Computed values

With transition-state theory with Eckart tunneling on PBE0-D3(BJ)//ωB97X-D3(BJ), we obtain for the gas-phase ligand exchange Mo(CH2CHCH2)Cp(CO)2 + AlCl3 → MoCpCl(CO)2 + Al(CH2CHCH2)Cl2 (remark: not checked against measurements; in ωB97M-V at 300 °C it's limited by the products' separation, so only an upper bound) a log10 k at 100 °C (high-pressure limit, k in cm³ molecule⁻¹ s⁻¹) of -29.1, a log10 k at 200 °C (high-pressure limit, k in cm³ molecule⁻¹ s⁻¹) of -24.5, a log10 k at 300 °C (high-pressure limit, k in cm³ molecule⁻¹ s⁻¹) of -21.5 and a log10 k at 400 °C (high-pressure limit, k in cm³ molecule⁻¹ s⁻¹) of -19.3. With transition-state theory with Eckart tunneling on PBE0-D3(BJ)//ωB97X-D3(BJ), we obtain for the gas-phase ligand exchange Rh(CH2CHCHCH2)Cp + Al(CH3)3 → Rh(CH2CHCHCH2)(CH3) + Al(CH3)2Cp (remark: not checked against measurements; in ωB97M-V at 300 °C it's limited by the products' separation, so only an upper bound) a log10 k at 100 °C (high-pressure limit, k in cm³ molecule⁻¹ s⁻¹) of -33.4, a log10 k at 200 °C (high-pressure limit, k in cm³ molecule⁻¹ s⁻¹) of -28.0, a log10 k at 300 °C (high-pressure limit, k in cm³ molecule⁻¹ s⁻¹) of -24.4 and a log10 k at 400 °C (high-pressure limit, k in cm³ molecule⁻¹ s⁻¹) of -21.9. With transition-state theory with Eckart tunneling on PW6B95-D3(BJ)//ωB97X-D3(BJ), we obtain for the gas-phase protolysis Cu(hfac)(vtms) + HCl → Cu(vtms)Cl + Hhfac (Hhfac: hexafluoroacetylacetone (enol), hfac: hexafluoroacetylacetonate, vtms: vinyltrimethylsilane, SiC5H12) (remark: the same calculation in ωB97M-V missed its lab check on rates) a log10 k at 100 °C (high-pressure limit, k in cm³ molecule⁻¹ s⁻¹) of -14.6, a log10 k at 200 °C (high-pressure limit, k in cm³ molecule⁻¹ s⁻¹) of -14.5, a log10 k at 300 °C (high-pressure limit, k in cm³ molecule⁻¹ s⁻¹) of -14.4 and a log10 k at 400 °C (high-pressure limit, k in cm³ molecule⁻¹ s⁻¹) of -14.3. With transition-state theory with Eckart tunneling on ωB97M-V//ωB97X-D3(BJ), we obtain for the addition reaction MoO2Br2 + SiH4 → MoH(O)(SiH3O)Br2 in the gas phase (remark: not checked against measurements; may be far slower at low pressure) a log10 k at 100 °C (high-pressure limit, k in cm³ molecule⁻¹ s⁻¹) of -26.0, a log10 k at 200 °C (high-pressure limit, k in cm³ molecule⁻¹ s⁻¹) of -23.3, a log10 k at 300 °C (high-pressure limit, k in cm³ molecule⁻¹ s⁻¹) of -21.5 and a log10 k at 400 °C (high-pressure limit, k in cm³ molecule⁻¹ s⁻¹) of -20.2. With transition-state theory with Eckart tunneling on CCSD(T)//ωB97X-D3(BJ), we obtain for the gas-phase reaction HfCl4 + cyclo[CH2SiH2CH2SiH2] → Hf(CH2SiH2CH2SiH2Cl)Cl3 (second reactant: a molecular model of a carbosilane ring of two Si; surface modeled: a low-k organosilicate) (remark: not checked against measurements; another of the model's groups binds in the highest saddle, which may lie too low; its basis overbinds saddles with such heavy atoms, so the barrier is probably too low) a log10 k at 100 °C (high-pressure limit, k in cm³ molecule⁻¹ s⁻¹) of -28.7, a log10 k at 200 °C (high-pressure limit, k in cm³ molecule⁻¹ s⁻¹) of -25.8, a log10 k at 300 °C (high-pressure limit, k in cm³ molecule⁻¹ s⁻¹) of -23.8 and a log10 k at 400 °C (high-pressure limit, k in cm³ molecule⁻¹ s⁻¹) of -22.5. Calculations on the gas-phase ligand exchange Ir(CH2CHCH2)(CO)3 + BH3 → IrH(CO)3 + BH2CH2CHCH2 with transition-state theory with Eckart tunneling on PW6B95-D3(BJ)//ωB97X-D3(BJ) (remark: not checked against measurements; a lower saddle may exist) yield a log10 k at 100 °C (high-pressure limit, k in cm³ molecule⁻¹ s⁻¹) of -16.4, a log10 k at 200 °C (high-pressure limit, k in cm³ molecule⁻¹ s⁻¹) of -15.5, a log10 k at 300 °C (high-pressure limit, k in cm³ molecule⁻¹ s⁻¹) of -14.8 and a log10 k at 400 °C (high-pressure limit, k in cm³ molecule⁻¹ s⁻¹) of -14.3. With transition-state theory with Eckart tunneling on r2SCAN-D4//ωB97X-D3(BJ), we obtain for the gas-phase silylation WF6 + SiH4 → W(SiH3)F5 + HF (remark: not checked against measurements) a log10 k at 100 °C (high-pressure limit, k in cm³ molecule⁻¹ s⁻¹) of -41.6, a log10 k at 200 °C (high-pressure limit, k in cm³ molecule⁻¹ s⁻¹) of -35.4, a log10 k at 300 °C (high-pressure limit, k in cm³ molecule⁻¹ s⁻¹) of -31.3 and a log10 k at 400 °C (high-pressure limit, k in cm³ molecule⁻¹ s⁻¹) of -28.5. Calculations on the gas-phase ligand-exchange reaction Ir(CH2CHCH2)(CO)3 + AlH3 → IrH(CO)3 + AlH2(CH2CHCH2) with transition-state theory with Eckart tunneling on PW6B95-D3(BJ)//ωB97X-D3(BJ) (remark: not checked against measurements) yield a log10 k at 100 °C (high-pressure limit, k in cm³ molecule⁻¹ s⁻¹) of -13.0, a log10 k at 200 °C (high-pressure limit, k in cm³ molecule⁻¹ s⁻¹) of -13.0, a log10 k at 300 °C (high-pressure limit, k in cm³ molecule⁻¹ s⁻¹) of -12.9 and a log10 k at 400 °C (high-pressure limit, k in cm³ molecule⁻¹ s⁻¹) of -12.9.